Calculated properties

At the r2SCAN+D3(BJ) level, a neutral native Zr interstitial in Hf$_{4}$ZrS$_{10}$ [P$\bar{3}$m1] (60-atom cell, from the pure elements) shows an energy of formation of -1.5 eV.

At the DFT-HSE06 level, neutral Cl on the As site (site 1 of 2) in Ba$_{4}$As$_{2}$ClI [P2/m] (32-atom cell, from the pure elements) (remark: doubtful: it includes the strain energy of another functional's geometry) shows an energy of formation of -0.5 eV.

According to DFT-HSE06, KLiS [P6$_{3}$/mmc] has a ΔH$_{f}$ of -1.3 eV per atom.

According to DFT-r2SCAN, a strontium phosphide(10$\bar{1}$0) slab [P$\bar{3}$m1] (8.8 Å film) has a specific surface energy of 1.2 J m-2.

At the PET-OMat-S+D3(BJ) (machine-learned potential) level, Ca2PbBr6 [P-31m] shows a ΔH$_{f}$ of -1.9 eV per atom.

According to OFR2, Cu3Au-type PuPd$_{3}$ (remark: doubtful: it includes the strain energy of another functional's geometry) has a ΔH$_{f}$ of -0.1 eV per atom.

At the DFT-HSE06 level, a neutral Ba vacancy in Ba2Ti5O9 [P4/mmm] (32-atom cell, from the pure elements) (remark: doubtful: it includes the strain energy of another functional's geometry) shows an energy of formation of 4.0 eV.

At the DFT-r2SCAN level, a neutral Pd-site vacancy (7-fold site) in Pd$_{3}$Te$_{4}$ [C2/m] (28-atom cell) shows a DOS near E$_{F}$ (about ±0.4 eV) of 0.515 states/eV per atom.

At the DFT (LDA) level, a Re substitutional on W in scheelite-type barium tungstate (1 in 4) (remark: doubtful: it includes the strain energy of another functional's geometry) shows a substitutional energy of 3.3 eV.

At the DFT-r2SCAN level, Br substituting for Ni (site 2 of 2) in BaNi4O8 [R-3m] (1 in 8) shows a DOS near E$_{F}$ (about ±0.4 eV) of 0.379 states/eV per atom, a near-E$_{F}$ spin polarization of 35.28 %, a M$_{tot}$ per cell of 5.21 μ_B and a highest spin moment of any atom of 1.661 μ_B.

According to DFT-PBEsol, a neutral Sc vacancy (6-fold site) in Sc3GeN2 [P63/mmc] (36-atom cell, from the pure elements) has an energy of formation of 5.1 eV.

According to r2SCAN+SOC, V substituting for W in W4Mo5 [I4/mmm] (8.33% V) has a DOS near E$_{F}$ (about ±0.4 eV) of 0.521 states/eV per atom.

According to r2SCAN-L, a neutral In-site vacancy (site 2 of 3) in PdIn$_{6}$ [P4/mmm] (28-atom cell, Pd-rich) (remark: doubtful: it includes the strain energy of another functional's geometry) has an energy of formation of 0.0 eV.

At the DFT-r2SCAN level, neutral Ga on the Y site (6-fold site) in Y$_{4}$GaN$_{3}$ [P6$_{3}$/mmc] (48-atom cell) shows a DOS near E$_{F}$ (about ±0.4 eV) of 0.246 states/eV per atom.

According to DFT-r2SCAN, Si substituting for Al (site 2 of 5) in MgLa2Al7 [P-4m2] (1 in 28) has a lattice parameter a of 4.405 angstrom, a c of 11.23 angstrom, a ⟨d⟩ from the doped site to its 4 NNs of 2.592 angstrom and a relative change in mean atomic volume of -0.187 %.

At the PBEsol+DMFT level, a neutral Al-site vacancy (site 5 of 5) in CoPtNi$_{3}$Al$_{5}$ [P4mm] (40-atom cell) shows a largest screened d-shell local moment in the paramagnetic phase of 0.207 μ_B and a maximum short-time (τ = 0) d-shell moment of 1.338 μ_B.